Simulation summary

Au4 Ga1 Sb2 Sn1 (I4/mmm), neutral Sb vacancy, periodic cell with 32 atoms | r²SCAN+D3(BJ)+SOC | density of states within about 0.4 eV of the Fermi energy: 0.426 states/eV per atom
Au4 Ca1 Pd2 (I4/mmm) | HSE | density of states within about 0.4 eV of the Fermi energy: 0.252 states/eV per atom
Mn₂B (dimanganese boride) (I4/mcm), C at the B position, substitution level 1/8 | GGA-PBEsol | density of states within about 0.4 eV of the Fermi energy: 0.987 states/eV per atom
UFe2P2 (I4/mmm) | DFT-LDA | density of states within about 0.4 eV of the Fermi energy: 1.528 states/eV per atom | largest on-site spin moment: 0.000 Bohr magnetons
rock salt lutetium monosulfide (Fm3̄m), Cl at the S position, doped with 12.5% chlorine | optB88-vdW (remark: doubtful: the k-mesh, or the interpolation on it, may be too coarse) | density of states within about 0.4 eV of the Fermi energy: 0.413 states/eV per atom
Pt2Cu5Ge (Pbam), Ag substituting for Pt, 1 in 8 | r²SCAN+SOC | density of states within about 0.4 eV of the Fermi energy: 0.321 states/eV per atom
Mo3 Se5 Te3 V1 (Pm) | LAK | density of states within about 0.4 eV of the Fermi energy: 0.401 states/eV per atom
Sn3Ge2Si (Pmm2), Al substituting for Si (site 1 of 2), 1 in 4 | DFT-LDA | density of states within about 0.4 eV of the Fermi energy: 0.189 states/eV per atom
ZrMoN2 (R-3), Hf substituting for Zr (site 2 of 2), 1 in 12 | r²SCAN+SOC | density of states within about 0.4 eV of the Fermi energy: 0.301 states/eV per atom
Ba2MgAg3Zn4 (P-4m2), neutral Ag vacancy (4-fold site), 30-atom cell | GGA-PBEsol | density of states within about 0.4 eV of the Fermi energy: 0.573 states/eV per atom
BaSi₂ (barium silicide) (P6/mmm), Au at the Si position, doped with 12.5% gold | r²SCAN+rVV10 | density of states within about 0.4 eV of the Fermi energy: 0.390 states/eV per atom
Au2 Cu3 Pt2 (P1̄) | BEEF-vdW | density of states within about 0.4 eV of the Fermi energy: 0.417 states/eV per atom
In5 Pt1 Zr1 (P4/mmm) | DFT-LDA | density of states within about 0.4 eV of the Fermi energy: 0.482 states/eV per atom
Ga7 Ni5 Sc1 (C2), neutral Ni vacancy (next to 6 Ga and 4 Ni), periodic cell with 26 atoms | HSE (remark: doubtful: the average over energy may be far from the value at the Fermi level itself, and can even change the other way) | density of states within about 0.4 eV of the Fermi energy: 0.364 states/eV per atom
Al1 C1 Ta1 Ti1 (P6̄m2), Mn at the Ti position, substitution level 1/8 | GGA-PBEsol | density of states within about 0.4 eV of the Fermi energy: 0.369 states/eV per atom | spin polarisation in the vicinity of the Fermi level: -1.52 % | net magnetic moment of the simulation cell (spin only): 1.224 Bohr magnetons | largest on-site spin moment: 1.339 Bohr magnetons
Mo2 Se8 Ta1 W1 (Cm) | OFR2 | density of states within about 0.4 eV of the Fermi energy: 0.321 states/eV per atom
Ca4GaP (P4/mmm), neutral Ga-on-P antisite, 24-atom cell | BEEF-vdW | density of states within about 0.4 eV of the Fermi energy: 0.643 states/eV per atom
Ir1 Si1 Ta1 (Pnma), vanadium at the Ta position, substitution level 1/8 | r²SCAN | density of states within about 0.4 eV of the Fermi energy: 0.324 states/eV per atom
FeCo6Ge (P-6m2), neutral Fe-on-Co antisite (site 1 of 2), 24-atom cell | r²SCAN (remark: doubtful: the cells may differ in a second way, such as a distortion that only some of them made, so their differences needn't come from the stated change) | density of states within about 0.4 eV of the Fermi energy: 0.844 states/eV per atom | spin polarisation in the vicinity of the Fermi level: -63.10 %
Cr10 Re1 W1 (P1̄) | r²SCAN | density of states within about 0.4 eV of the Fermi energy: 0.758 states/eV per atom | Hill-averaged shear modulus G_H: 142.0 GPa | modulus of elasticity (Hill average): 365.9 GPa | alloy formation enthalpy from the C2/m parent compounds WCr₅ and ReCr₅: -1.685 meV/atom | Poisson's ratio (Voigt–Reuss–Hill average): 0.289 | speed of sound (longitudinal, polycrystalline): 6.845 km s⁻¹
Pd3 Pt1 Si4 Sr2 (C222), Ni at the Pd position (4-fold site), substitution level 1/9 | GGA-PBEsol | density of states within about 0.4 eV of the Fermi energy: 0.479 states/eV per atom
Ba8 Sb5 Te1 (I4̄), neutral Te-on-Sb antisite (site 1 of 2), periodic cell with 28 atoms | HSE (remark: doubtful: the average over energy may be far from the value at the Fermi level itself, and can even change the other way) | density of states within about 0.4 eV of the Fermi energy: 0.517 states/eV per atom
L12 FePt₃ (Pm3̄m), Sc at the Pt position, doped with 4.17% scandium | v2-sregTM (remark: not the ground state) | density of states within about 0.4 eV of the Fermi energy: 0.868 states/eV per atom | spin polarisation in the vicinity of the Fermi level: -35.57 % | net magnetic moment of the simulation cell (spin only): 33.48 Bohr magnetons | largest on-site spin moment: 3.297 Bohr magnetons
O1 Ti12 Zr6 (R3̄m), neutral Ti vacancy (13-fold site), periodic cell with 38 atoms | r²SCAN+SOC | density of states within about 0.4 eV of the Fermi energy: 1.097 states/eV per atom
CaNiCu4 (P-6m2) | GAM | density of states within about 0.4 eV of the Fermi energy: 0.424 states/eV per atom
Nb2BGe (P63/mmc), Ga substituting for Ge, 1 in 8 | r²SCAN | density of states within about 0.4 eV of the Fermi energy: 0.433 states/eV per atom
Co1 Ge4 Ni3 (Pm), neutral Co vacancy, periodic cell with 32 atoms | r²SCAN | density of states within about 0.4 eV of the Fermi energy: 0.320 states/eV per atom
Ba2 Mg3 Si4 (P1̄), Sr at the Ba position (14-fold site), substitution level 1/8 | r²SCAN+SOC | density of states within about 0.4 eV of the Fermi energy: 0.254 states/eV per atom
Fe2 Ni2 Pt1 (P4mm) | DFT-LDA | density of states within about 0.4 eV of the Fermi energy: 1.049 states/eV per atom | spin polarisation in the vicinity of the Fermi level: -35.88 % | largest on-site spin moment: 2.634 Bohr magnetons
Pt4 Se10 Ti1 (P3̄m1), Al at the Pt position (site 1 of 2), substitution level 1/12 | HISS | density of states within about 0.4 eV of the Fermi energy: 0.107 states/eV per atom
C1 Cr2 Si2 Y2 (C2/m) | r²SCAN | density of states within about 0.4 eV of the Fermi energy: 0.456 states/eV per atom
Al7 Cd1 In6 Mg2 Sr4 (C2), dopants on nearby sites | OFR2 | density of states within about 0.4 eV of the Fermi energy: 0.281 states/eV per atom